First-principles data

At the r2SCAN level, B migration by the interstitial mechanism in NiSi (space group Pnma) (at the highest saddle for diffusion in three dimensions, B next to 2 Ni and 2 Si) shows a shortest B-Ni interatomic distance of 1.81 Å, a shortest B-Si interatomic distance of 1.99 Å, a shortest distance from B to any Ni site of the undistorted host lattice of 1.35 Å and a jump length λ of the boron atom of 1.87 Å.
At the r²SCAN+rVV10 with HSE06 band edges level, substitutional Sn on the Ga site (Sn_Ga) in zinc-blende gallium antimonide (remark: this method missed its lab check) shows a maximum stable charge state, q_max of 1 e and a lower end of the stable charge-state range of 0.00 e.
At the PBEsol with a finer k-mesh on r²SCAN+rVV10 geometries level, a short-circuited Au(111)/wurtzite Al0.67Sc0.33N(0001)/Au(111) capacitor (single-domain film of 8 cation layers, minority cations ordered in zigzag chains, sharp interfaces, fcc Au electrodes strained to the film lattice) (remark: the same calculation in r2SCAN+rVV10 missed its lab check; an electrode reconstructed; includes any change in the interface's bonding) shows a Φn(P away from electrode) − Φn(P toward electrode) of 0.65 eV.
According to transition-state theory with Eckart tunneling on ωB97M-V//ωB97X-D3(BJ), gas-phase N2H4 activation by RhCl(CO) through oxidative addition to yield Rh(NH2)2Cl(CO) (remark: this method missed its lab check on rates; part of the path wasn't followed, so the barrier may be higher; needs a change of spin, so may be far slower; a far lower saddle may exist; may be far slower at low pressure; another path may be far faster) has a decadic logarithm of the infinite-pressure rate coefficient in cm³ s⁻¹ molecule⁻¹ for the triplet route at 100 °C of -23.7, a decadic logarithm of the infinite-pressure rate coefficient in cm³ s⁻¹ molecule⁻¹ for the triplet route at 200 °C of -21.6, a decadic logarithm of the infinite-pressure rate coefficient in cm³ s⁻¹ molecule⁻¹ for the triplet route at 300 °C of -20.1 and a decadic logarithm of the infinite-pressure rate coefficient in cm³ s⁻¹ molecule⁻¹ for the triplet route at 400 °C of -19.0.
At the ωB97M-V//ωB97X-D3(BJ) level, the gas-phase dissociative electron attachment e⁻ + GeCl(NH2)2 → GeCl(NH2)⁻ + NH2 (remark: not checked against measurements) shows an Eth (thermochemical, 0 K) of 0.88 eV.
According to LDA, the polar Pca2₁ phase of Hf0.5Zr0.5O2 with 12.5 cat.% B and compensating vacancies on 3.12% of O sites (cell and ions relaxed to zero stress, single Hf14Zr14B4O62 SQS cell, single-domain state, 1 along the long axis, 3 along P measured from the fluorite phase) (remark: not checked against measurements) has a piezoelectric coefficient e33 of -0.91 C m⁻², a piezoelectric coefficient e31 of -0.80 C m⁻², a piezoelectric coefficient e32 of -0.64 C m⁻², a piezoelectric coefficient e15 of -0.11 C m⁻² and a piezoelectric coefficient e24 of 0.41 C m⁻².
According to ωB97M-V/SMD//B3LYP-D4 with 12 explicit outer waters, the aqueous equilibrium [InF3(H2O)3] + F⁻ ⇌ [InF4(H2O)2]⁻ + H2O (remark: this method missed its lab check; the method's mean absolute error on like measurements is 1.8 log units) has a log₁₀ K_bind (25 °C) of -1.4 and a standard reaction free energy ΔG° at 25 °C of 7.8 kJ mol⁻¹.
According to r2SCAN, an O atom (bonded to 3 In and 1 Zn; to 3 In without the defect; 3.34 Å from the defect) at an O vacancy (charge 0; the missing O was bonded to 4 In; nearest metals In at 1.5 Å, In at 2.1 Å, In at 2.2 Å, In at 2.6 Å and Zn at 3.7 Å) in non-crystalline In–Ga–Zn oxide with [In]:[Ga]:[Zn] = 5:1:6 (remark: not checked against measurements; a learned potential made the glass; with the core hole its sign may differ) has an O 1s binding energy shift in the initial-state approximation, relative to the O mean in the pristine film of -0.35 eV and an initial-state O 1s core-level binding energy shift relative to the same atom in the defect-free structure of 0.02 eV.
According to PBE0-D3(BJ)//ωB97X-D3(BJ), the gas-phase formation of SiHCl(CH3)2 and CH4 from SiH(CH3)3 and HCl by protonolysis (remark: the same calculation in ωB97M-V missed its lab check on activation energies) has an activation enthalpy ΔH‡ at 298 K for the singlet pathway from isolated reactants of 133.0 kJ mol⁻¹.
At the r²SCAN on HSE06 geometries level, Al on Hf's site next to N on O's site in monoclinic HfO2 (space group P21/c) (charge +3, spin 1/2, on the O site with 3 Hf at a mean 2.08 Å, about C1 symmetry, nucleus: Hf with 7 O at 2.05 to 2.29 Å, 3.21 Å from the atom with the most spin) shows a Voronoi spin population of the atom of 0.012 electrons.
At the rev-vdW-DF2 level, the elementary step CH2OH* → CHOH* + H* at the Co/Si-terminated (100) surface of CoSi (remark: this method missed its lab check) shows a transition-state energy relative to the adsorbed reactant of 0.47 eV.
At the r2SCAN level, substitutional Na on the Si site (Na_Si) in MoSi2 (molybdenum disilicide) (space group I4/mmm) shows a QTAIM atomic charge q(Na) of 0.72 e, an atomic magnetic moment of sodium of 0.0 Bohr magnetons, a relaxation volume of 6.5 Å3, a shortest Na-Si interatomic distance of 2.60 Å and a shortest Na-Mo interatomic distance of 2.72 Å.